DFT results

r²SCAN+rVV10 predicts that an isolated slab with 8 metal-atom layers built from bulk ferroelectric Pca21 HfO2 in the (001) orientation (polarized along c, with F⁻ adsorbates on the positive surface and fluorine substituted for oxygen on the negative, each at a coverage of 1 per 26 Å²) (remark: not checked against measurements) has a mean cation Bader charge in cation layer 7 (counted from the polarization's positive face) of 2.66 e and a mean cation Bader charge in cation layer 8 (counted from the polarization's positive face) of 2.63 e.